Simulation summary

When the (001) surface of B-Ta2O5 (C2/c) (5.4 Å film) is calculated with DFT-r2SCAN, the surface energy per unit area is 1.74 J m-2.
We ran PET-MAD-S 1.6 (machine-learned potential) on the (100) surface of TiTaSb (I4/mmm) (6.0 Å film) and found that its surface energy per unit area is 1.80 J m-2.
When the (001) triclinic Ag₇Al₃ surface (#2) (thickness t = 14.0 Å) is calculated with optB88-vdW (remark: doubtful: it includes the strain energy of another functional's geometry), the surface energy per unit area is 1.25 J m-2.
When the (110) CuAu-type BiLi surface (thickness t = 7.1 Å) is calculated with optB86b-vdW (remark: doubtful: it includes the strain energy of another functional's geometry), the surface energy per unit area is 0.53 J m-2.
When the (100) orthorhombic N₄NbTa₃ surface (#44) (thickness t = 4.4 Å) is calculated with PET-MAD-S 1.6 (machine-learned potential), the surface energy per unit area is 3.37 J m-2.
When the (010) surface of MgInBi (Pnma) (10.0 Å film) is calculated with DFT-PBEsol, the surface energy per unit area is 0.50 J m-2.
When the (112̄0) rhombohedral CSc₅ surface (#166) (thickness t = 6.5 Å) is calculated with DFT-r2SCAN, the surface energy per unit area is 1.53 J m-2.
When the (110) surface of MoGaO4 (I41md) (4.6 Å film) is calculated with optB88-vdW (remark: doubtful: it includes the strain energy of another functional's geometry), the surface energy per unit area is 1.13 J m-2.
When the (110) tetragonal AuPdV surface (#107) (thickness t = 7.8 Å) is calculated with DFT-r2SCAN (remark: doubtful), the surface energy per unit area is 1.46 J m-2.
When the (101̄0) rhombohedral Co₄Ga₃Zn surface (#166) (thickness t = 4.6 Å) is calculated with DFT-HSE06 (remark: doubtful: it includes the strain energy of another functional's geometry), the surface energy per unit area is 0.88 J m-2.
When the (0001) trigonal Pd₂Pt₇ surface (#162) (thickness t = 20.3 Å) is calculated with HISS (remark: doubtful: it includes the strain energy of another functional's geometry), the surface energy per unit area is 1.58 J m-2.
We ran HISS on the (100) monoclinic GeO₈Sc₄ surface (#12) (thickness t = 10.1 Å) (remark: doubtful: it includes the strain energy of another functional's geometry) and found that its surface energy per unit area is 1.29 J m-2.
When the (001) surface of BeP2 (P41212) (17.0 Å film) is calculated with PET-OMat-S (machine-learned potential), the surface energy per unit area is 0.73 J m-2.
When the (010) orthorhombic KO₅RuSr₂ surface (#71) (thickness t = 9.1 Å) is calculated with MACE-MPA-0 (machine-learned potential) (remark: not the ground state), the surface energy per unit area is 0.86 J m-2.
When the (0001) rhombohedral IrPt₃Sb₈ surface (#148) (thickness t = 3.7 Å) is calculated with MS-B86bl (remark: doubtful: it includes the strain energy of another functional's geometry), the surface energy per unit area is 0.64 J m-2.
We ran PET-OMat-S (machine-learned potential) on the (101̄0) trigonal Co₂Fe₇ surface (#164) (thickness t = 6.9 Å) and found that its surface energy per unit area is 2.69 J m-2.
When the (001) surface of Mo5Al3 (I4/mcm) (8.8 Å film) is calculated with DFT-r2SCAN, the surface energy per unit area is 2.42 J m-2.
We ran HISS on the (112̄0) hexagonal N₂NbY surface (#194) (thickness t = 6.3 Å) (remark: doubtful: it includes the strain energy of another functional's geometry) and found that its surface energy per unit area is 2.46 J m-2.
We ran DFT-PBEsol on the (110) tetragonal Al₂Sc₃Zn surface (#123) (thickness t = 9.3 Å) (remark: doubtful: the cells may differ in a second way, such as a distortion that only some of them made, so their differences needn't come from the stated change) and found that its surface energy per unit area is 1.46 J m-2.
We ran DFT-r2SCAN on the (110) tetragonal AuLaYZn surface (#99) (thickness t = 10.2 Å) and found that its surface energy per unit area is 0.95 J m-2.
When the (100) tetragonal Co₂N₂Sr surface (#140) (thickness t = 12.0 Å) is calculated with PET-OMat-S (machine-learned potential), the surface energy per unit area is 1.82 J m-2.
When the (101̄0) rhombohedral MgZr₃ surface (#166) (thickness t = 9.1 Å) is calculated with DFT-r2SCAN, the surface energy per unit area is 1.52 J m-2.
We ran DFT-r2SCAN on the (010) orthorhombic CuSnZr surface (#62) (thickness t = 6.5 Å) and found that its surface energy per unit area is 1.55 J m-2.
When the (0001) hexagonal AcAt₃ surface (#176) (thickness t = 7.4 Å) is calculated with SCAN+rVV10 (remark: doubtful: it includes the strain energy of another functional's geometry), the surface energy per unit area is 0.37 J m-2.